Simulation summary

## Ni$_5$FeMn$_4$ in P4/mmm, No. 123
DFT-PBEsol results
single-crystal elastic constant C13: 176.5 GPa
single-crystal elastic constant C33: 199.6 GPa
single-crystal elastic constant C44: 123.1 GPa
largest local magnetic moment (spin contribution): 3.430 μ_B
ν$_H$: 0.357
longitudinal wave velocity of the polycrystalline aggregate: 5.584 km/s

## Cd$_4$MgS$_3$Se$_2$ in R3m, No. 160
DFT-PBEsol results
single-crystal elastic constant C13: 39.74 GPa
single-crystal elastic constant C33: 89.72 GPa
single-crystal elastic constant C44: 14.37 GPa
ν$_H$: 0.365
longitudinal wave velocity of the polycrystalline aggregate: 4.073 km/s
polycrystalline transverse sound velocity: 1.877 km/s

## ZnRh$_2$Ba in R3m, No. 160
DFT-PBEsol results
single-crystal elastic constant C13: 15.39 GPa
single-crystal elastic constant C33: 112.6 GPa
single-crystal elastic constant C44: 6.60 GPa
ν$_H$: 0.347

## InPdCa$_2$ in P4/mmm, No. 123
DFT-PBEsol results
single-crystal elastic constant C13: 42.44 GPa
single-crystal elastic constant C33: 54.04 GPa
single-crystal elastic constant C44: 30.16 GPa
ν$_H$: 0.306
longitudinal wave velocity of the polycrystalline aggregate: 3.834 km/s
polycrystalline transverse sound velocity: 2.026 km/s

## CrTi$_3$CN$_3$ in R3m, No. 160
DFT-PBEsol results
single-crystal elastic constant C13: 166.1 GPa
single-crystal elastic constant C33: 490.9 GPa
single-crystal elastic constant C44: 215.4 GPa
largest local magnetic moment (spin contribution): 1.984 μ_B
ν$_H$: 0.219

## CoSrSeO$_6$ in P312, No. 149
DFT-PBEsol results
single-crystal elastic constant C13: 61.70 GPa
single-crystal elastic constant C33: 146.6 GPa
single-crystal elastic constant C44: 43.88 GPa
largest local magnetic moment (spin contribution): 0.664 μ_B
ν$_H$: 0.306
longitudinal wave velocity of the polycrystalline aggregate: 6.221 km/s

## RhPd4Ni4 in I4/mmm
DFT-PBEsol results
single-crystal elastic constant C13: 180.5 GPa
single-crystal elastic constant C33: 275.0 GPa
single-crystal elastic constant C44: 123.9 GPa
largest local magnetic moment (spin contribution): 0.934 μ_B
ν$_H$: 0.324
longitudinal wave velocity of the polycrystalline aggregate: 5.457 km/s

## MnGeTe$_3$ in R$\bar{3}$, No. 148
rVV10 results
single-crystal elastic constant C13: 18.69 GPa
single-crystal elastic constant C33: 33.09 GPa
single-crystal elastic constant C44: 7.88 GPa
largest local magnetic moment (spin contribution): 3.590 μ_B
ν$_H$: 0.309